DFT results

| Compound | Space group | Case | Theory | Lowest zone-center optical phonon frequency (negative if imaginary) [cm⁻¹] |
|---|---|---|---|---|
| V3Fe | Pm-3n | -1.5% biaxial strain in the (001) plane | PET-OMat-S (machine-learned potential) | 182.9 |
| Au1 Li1 Te1 | F-43m | - | PET-MAD-S 1.6 (machine-learned potential) | 90.51 |
| Cu1 Ni2 Pt2 Ru3 | Fmmm | -1% (001) biaxial strain | DFT-r2SCAN | 46.48 |
| As1 Ga4 P2 Sb1 | P3m1 | uniaxial strain ∥ [1-100]: +1% | GFN1-xTB (tight binding) | 30.83 |